Formula	Space group	Method	Remark	Energy of mixing from CuGaO2 and CuGaS2 in the R-3m structure [meV/atom]
Cu$_3$Ga$_3$S$_4$O$_2$	P$\bar{1}$	PBEsol	doubtful: the cell and its end members may not have kept one structure	65.59